DFT results

[r²SCAN] TiIr2 (Cmmm), (010) surface, 11.8 Å film: density of states within about 0.2 eV of the Fermi energy = 0.726 states/eV per atom